Calculations on the first intermediate in the aqueous cleavage of the Hf-O bond of Hf(OH)3-OZr(OH)3 (a cluster model of doped or mixed HfO2) by HF2⁻ (3 further explicit waters, etchant at 1 mol/L, a path on which the metal first binds the new group; at this point: with the bond whole and a new group other than water on the metal) with B3LYP-D4/C-PCM yield a bond angle between the newly attached and departing groups of 85 deg. With B3LYP-D4/C-PCM, we obtain for the first intermediate in the aqueous cleavage of the Al-O bond of Al(OH)2(H2O)-OSi(OH)3 (a cluster model of a silicate of Al) by NH3 (3 further explicit waters, etchant at 1 mol/L, a path on which the metal first binds the new group; at this point: with the bond whole and a new group other than water on the metal) a bond angle between the newly attached and departing groups of 91 deg.